Computed values

| formula | space group | system | method | remark | formation enthalpy [eV] |
|---|---|---|---|---|---|
| Ru₂Ni₃CuAl₆ | P4mm | neutral Ru vacancy (site 1 of 2), vs. pure elements, 48 atoms/cell | AM05 | doubtful: it includes the strain energy of another functional's geometry | 1.50 |
| Ba₃MgLa₃Se₈ | R-3m | neutral Mg on the Se site (5-fold site), vs. pure elements, 30 atoms/cell | HSE06 | doubtful: it includes the strain energy of another functional's geometry | 5.65 |
| CdZn3STe3 | Pm | neutral Te vacancy (site 2 of 3), 32-atom cell, from the pure elements | LDA | doubtful: it includes the strain energy of another functional's geometry | 4.21 |
| Hf₄InGeN₂ | P-6m2 | neutral In vacancy, vs. pure elements, 32 atoms/cell | LDA | doubtful: it includes the strain energy of another functional's geometry | 2.81 |
| Ca₂Ru₃CoGe₄ | P-4m2 | neutral Ge vacancy (next to 1 Ge and 4 Ru), vs. pure elements, 30 atoms/cell | PBEsol | - | 3.30 |
| Ag₃Sn | I4/mmm | neutral Sn vacancy, silver-rich, 32 atoms/cell | MACE-MPA-0 (machine-learned potential) | - | 0.91 |
| Hg₃Zn₅S₄Te₄ | Pm | neutral interstitial Hg, vs. pure elements, 32 atoms/cell | PBEsol | - | 1.89 |
| thallium trichlorostannate (TlSnCl₃) | R-3 | neutral Tl on the Sn site, vs. pure elements, 30 atoms/cell | MS-PBEl | doubtful: it includes the strain energy of another functional's geometry | 0.46 |
| SnGe₃Si₂N₈ | C2/m | neutral Si on the Ge site (6-fold site), vs. pure elements, 28 atoms/cell | r2SCAN | - | -2.41 |
| NaFeAlH₆ | P312 | neutral interstitial F, vs. pure elements, 72 atoms/cell | WC | doubtful: it includes the strain energy of another functional's geometry | -3.35 |
| MnPd₈ | I4/mmm | neutral Mn on the Pd site (next to 2 Mn and 10 Pd), manganese-rich, 27 atoms/cell | r2SCAN | doubtful: it includes the strain energy of another functional's geometry | -1.47 |
| Ca₅Ag₂Al | Fmmm | neutral Ag on the Al site, vs. pure elements, 32 atoms/cell | r2SCAN+SOC | doubtful: it includes the strain energy of another functional's geometry | -0.01 |
| Sr₃TaGa₂O₉ | P-3m1 | neutral Sr vacancy (site 1 of 2), vs. pure elements, 30 atoms/cell | r2SCAN+SOC | - | 10.05 |
| Pd2Si | P4/nmm | neutral Pd-on-Si antisite, 24-atom cell, Si-rich | PBEsol | - | 3.89 |
| Nb₂WSi₃C₆ | P3m1 | neutral Si vacancy (site 1 of 3), vs. pure elements, 48 atoms/cell | r2SCAN | - | 5.66 |
| BaZrSiO₅ | C2/c | neutral O vacancy (site 2 of 3), vs. pure elements, 32 atoms/cell | LDA | doubtful: it includes the strain energy of another functional's geometry | 6.60 |